{"formula": "single CO molecule on a pristine freestanding hexagonal SiO2 bilayer", "case": "at the transition state for passing through", "xc": "r2SCAN+rVV10", "widening of the opening (mean in-plane move of the nearest O atoms away from the guest) [Å]": 0.06, "widening of the opening (mean in-plane move of the nearest Si atoms away from the guest) [Å]": 0.03}